First-principles data

| Formula | Space group | Case | Method | Result | measured |
|---|---|---|---|---|---|
| SnAg$_2$SrS$_4$ | I222 | - | PBEsol | incompressibility 44 GPa | - |
| BaS3 | Aea2 | - | HSE06 | cell parameter a 7.094 Å; length of lattice vector b 8.556 Å; c-axis lattice parameter 7.619 Å; ρ 3.354 g/cc; mean nearest-neighbour distance 2.336 Å; shortest interatomic distance 2.068 Å | BaS3 (P-421m): density 3.94 g/cm³ (single crystal, X-ray density, X-ray diffraction) |
| Cu$_4$AgPtNi$_2$ | Pmm2 | - | r²SCAN | theoretical bandgap 0.0 eV | - |
| D011 Al$_3$Ni | - | substitutional Pb on the Al site (3-fold site), 1 out of 24 | mBEEF | N(E) within ~0.4 eV of E$_F$ 0.281 states/eV per atom | - |